{"formula": "Sr5In", "sg": "R32", "xc": "r²SCAN", "remark": "doubtful: the average over energy may be far from the value at the Fermi level itself, and can even change the other way", "electronic DOS in a window of about ±0.2 eV centered on the Fermi energy [states/eV per atom]": 1.132}
{"formula": "SrPbP", "sg": "P4/nmm", "case": "at 3 GPa", "xc": "HSE", "electronic DOS in a window of about ±0.2 eV centered on the Fermi energy [states/eV per atom]": 0.219}
{"formula": "LaCo2Ge2", "sg": "I4/mmm", "xc": "GGA-PBEsol", "electronic DOS in a window of about ±0.2 eV centered on the Fermi energy [states/eV per atom]": 0.875, "Drude ħω_p (rms average over x, y and z) [eV]": 3.834, "Drude plasma frequency for light polarized in the basal plane [eV]": 3.005, "c-axis Drude plasma frequency [eV]": 5.102, "ρ0λ averaged over transport directions [10⁻¹⁶ Ω m²]": 13.75, "in-plane ρλ product [10⁻¹⁶ Ω m²]": 19.26}
{"formula": "YRuIr", "sg": "Imma", "case": "(001) biaxial strain, ε = -3%", "xc": "HSE", "electronic DOS in a window of about ±0.2 eV centered on the Fermi energy [states/eV per atom]": 0.661, "strain energy Es [meV/atom]": 19.35, "half-trace of the in-plane stress tensor (compression negative) [GPa]": -6.322}
{"formula": "CuGeSbTe", "sg": "R3m", "case": "applied [0001]–[11-20] shear of +1.2%", "xc": "DFT-LDA", "electronic DOS in a window of about ±0.2 eV centered on the Fermi energy [states/eV per atom]": 0.213, "average Fermi velocity [10⁵ m/s]": 5.024}
{"formula": "CaCd2Ag2", "sg": "I4/mmm", "xc": "HSEsol+SOC", "electronic DOS in a window of about ±0.2 eV centered on the Fermi energy [states/eV per atom]": 0.400}
{"formula": "Cd2SeTe", "sg": "Pmmn", "xc": "vdW-DF3-opt1", "electronic DOS in a window of about ±0.2 eV centered on the Fermi energy [states/eV per atom]": 0.363}
{"formula": "Au2Al", "sg": "C2/m", "xc": "HSE", "electronic DOS in a window of about ±0.2 eV centered on the Fermi energy [states/eV per atom]": 0.214}
{"formula": "La2Al3Ge", "sg": "P-6m2", "xc": "revTPSS", "electronic DOS in a window of about ±0.2 eV centered on the Fermi energy [states/eV per atom]": 0.439}
{"formula": "Ni2ZnGe", "sg": "P4/mmm", "xc": "r²SCAN", "electronic DOS in a window of about ±0.2 eV centered on the Fermi energy [states/eV per atom]": 0.438, "average Fermi velocity [10⁵ m/s]": 5.924}
{"formula": "TaNb2Mo5", "sg": "I4/mmm", "xc": "LDA (VWN)", "electronic DOS in a window of about ±0.2 eV centered on the Fermi energy [states/eV per atom]": 0.543}
{"formula": "Hf3In", "sg": "Pm-3n", "case": "fixed Ta3In cell", "xc": "GGA-PBEsol", "electronic DOS in a window of about ±0.2 eV centered on the Fermi energy [states/eV per atom]": 0.848}
{"formula": "MoPt2Au2", "sg": "P-3m1", "case": "+2% uniaxial strain along [1-100], other dimensions held", "xc": "vdW-DF3-opt1", "electronic DOS in a window of about ±0.2 eV centered on the Fermi energy [states/eV per atom]": 0.875, "strain energy Es [meV/atom]": 4.887, "σ_uniaxial (tensile > 0) [GPa]": 5.336}
{"formula": "YInSc2Te2", "sg": "P4mm", "case": "+0.8% biaxial strain in the (001) plane", "xc": "r2SCAN+rVV10", "electronic DOS in a window of about ±0.2 eV centered on the Fermi energy [states/eV per atom]": 0.900}
{"formula": "MnCoZn4", "sg": "P4/mmm", "xc": "WC", "electronic DOS in a window of about ±0.2 eV centered on the Fermi energy [states/eV per atom]": 0.551, "spin polarisation of the electronic states near the Fermi level [%]": -17.80, "maximum local spin moment [μB]": 2.515}
{"formula": "SrPd2SiAs", "sg": "I4mm", "xc": "r²SCAN", "electronic DOS in a window of about ±0.2 eV centered on the Fermi energy [states/eV per atom]": 0.433, "Drude ħω_p (rms average over x, y and z) [eV]": 4.626, "Drude plasma frequency for light polarized in the basal plane [eV]": 4.013, "c-axis Drude plasma frequency [eV]": 5.657, "ρ0λ averaged over transport directions [10⁻¹⁶ Ω m²]": 14.53, "in-plane ρλ product [10⁻¹⁶ Ω m²]": 18.05}